First-principles data

compound  space group  system  method  surface energy per unit area [J/m²]
Ti3MoC3  Cmcm, no. 63  (0 1 0)-oriented surface  DFT-PBEsol  1.9
Ni7SnTa16O48  P-1  (010) surface  r2SCAN+U  1.4
Sc2Mn3Ir  C2/m, no. 12  (2 0 -1)-oriented surface  DFT-r2SCAN  1.9
Fe6Ge5  C2/m, no. 12  (1 1 -2)-oriented surface  DFT-r2SCAN  1.3
In3SbTe3  Cm, no. 8  (5 1 1)-oriented surface  r2SCAN+rVV10  0.5
tetragonal yttrium fluorosulfide  -  (0 0 1)-oriented surface  DFT-r2SCAN  0.5
Mg2Si2As3P  C2, no. 5  (1 0 1)-oriented surface  DFT-r2SCAN  0.8
Zn2AlO2N  Pca21, no. 29  (1 0 0)-oriented surface  DFT-r2SCAN  1.5
Ti3Pd5  P4/mmm  (112) surface  DFT-PBEsol  2.0
CaPtCu  Imma, no. 74  (0 0 1)-oriented surface  r2SCAN+rVV10  1.4
ZrGeSb  P4/nmm, no. 129  (0 0 1)-oriented surface  DFT-r2SCAN  0.8
Sc9In3N2  P-3m1, no. 164  (0001)-oriented surface  r2SCAN+rVV10  1.4
TlSc11Al12N24  Pm  (10-1) surface  DFT-r2SCAN  1.8
V5GeSi2  I4/mcm, no. 140  (2 1 3)-oriented surface  DFT-r2SCAN  2.3
Cs3TlBi2  Ibam, no. 72  (0 1 0)-oriented surface  r2SCAN+rVV10  0.2
V5C2  C2/m, no. 12  (1 3 -1)-oriented surface  DFT-r2SCAN  3.0